Calculated properties

At the MS-PBEl level, zircon ScVO4 shows an onset of strong absorption (10 per μm) of 3.956 eV, a reflectance at 589 nm of 16.74 %, a refractive index at 589 nm of 2.385, an extinction coefficient at 589 nm of 0.000, a refractive index at 193 nm of 2.530 and an extinction coefficient at 193 nm of 1.381.
At the r²SCANh level, IrAsTe (Pca21) (-2.25% strain along the [010] axis, no transverse cell relaxation) shows an onset of strong absorption (10 per μm) of 2.489 eV, a reflectance at 589 nm of 41.06 %, a refractive index at 589 nm of 4.566, an extinction coefficient at 589 nm of 0.061, a refractive index at 193 nm of 2.042 and an extinction coefficient at 193 nm of 2.849.
According to r²SCAN, Nb2O5 (Pnma) has an onset of strong absorption (10 per μm) of 4.311 eV, a reflectance at 589 nm of 15.15 %, a refractive index at 589 nm of 2.275, an extinction coefficient at 589 nm of 0.000, a refractive index at 193 nm of 2.077 and an extinction coefficient at 193 nm of 1.367. Measurements on Nb2O5 (B, C2/c) find a refractive index of 2.64 (at 632.8 nm).
According to PBE0, Yb4Bi2O (I4/mmm) has an onset of strong absorption (10 per μm) of 2.521 eV, a reflectance at 589 nm of 28.14 %, a refractive index at 589 nm of 3.259, an extinction coefficient at 589 nm of 0.017, a refractive index at 193 nm of 1.743 and an extinction coefficient at 193 nm of 1.857.
According to HSE06, CsO2I (C2/c) has an onset of strong absorption (10 per μm) of 5.117 eV, a reflectance at 589 nm of 12.03 %, a refractive index at 589 nm of 2.062, an extinction coefficient at 589 nm of 0.000, a refractive index at 193 nm of 1.893 and an extinction coefficient at 193 nm of 1.314.
According to LDA, Pb2Sn2S3Te (Cm) has an onset of strong absorption (10 per μm) of 0.864 eV, a reflectance at 589 nm of 59.51 %, a refractive index at 589 nm of 5.282, an extinction coefficient at 589 nm of 3.566, a refractive index at 193 nm of 1.073 and an extinction coefficient at 193 nm of 1.735.
According to r²SCAN0, CaTi2O5 (P-1) (same cell size and shape as CaGe2O5) has an onset of strong absorption (10 per μm) of 6.051 eV, a reflectance at 589 nm of 11.81 %, a refractive index at 589 nm of 2.047, an extinction coefficient at 589 nm of 0.000, a refractive index at 193 nm of 3.063 and an extinction coefficient at 193 nm of 0.512.
According to GW (G0W0 from r²SCAN), CuCd2GaSe4 (Pmn21) has an onset of strong absorption (10 per μm) of 2.502 eV, a reflectance at 589 nm of 23.31 %, a refractive index at 589 nm of 2.845, a refractive index at 193 nm of 2.204 and an extinction coefficient at 193 nm of 1.702.